Simulation summary

[DFT-r2SCAN] Sc3In2AlN6 (P-3m1, trigonal), P_N (site 3 of 3), substituted fraction x = 1/18: substitution energy = 2.5 eV
[PET-MAD-S 1.6 (machine-learned potential)] Al5GaNP3As2 (Pm, monoclinic): bulk modulus = 83 GPa
[r²SCAN+rVV10] ordered WSe0.5Te1.5 (P-3m1, trigonal), neutral H_i, 48-atom supercell, elemental reference states (remark: doubtful): formation energy = 0.7 eV
[rMGGAC] InAl5P3As3 (P3m1, trigonal): density of states within about 0.4 eV of the Fermi level = 0.162 states/eV per atom
[DFT-PBEsol] CaLa2CoBi (P4/mmm, tetragonal): density of states within about 0.4 eV of the Fermi level = 0.608 states/eV per atom
[PET-OMAD-S (machine-learned potential)] ordered Ba1.5Sr1.5Sn0.5Ge1.5Pb (C2, monoclinic): bulk modulus = 29 GPa
[HSE06+D3(BJ)] Hf2TaSe4Te2 (P3m1, trigonal), S_Te (next to 3 Hf), substituted fraction x = 1/8: density of states within about 0.4 eV of the Fermi level = 0.249 states/eV per atom
[PBEsol+U] GdCuGa3 (I4mm): density of states within about 0.2 eV of the Fermi level = 0.240 states/eV per atom, spin polarisation near the Fermi level = -12.01 %, largest spin moment on one atom = 6.926 μB